DFT results

With PET-OMAD-S (machine-learned potential), we obtain for Si3GeC4 (P-43m) an energy of mixing ΔE_mix (reference states: SiC and GeC, both in space group F-43m) of 11.17 meV/atom.